Calculated properties

HSE06 gives Cu3Co2Hf3 (space group P-62m) a calculated electronic band gap of 0.00 eV.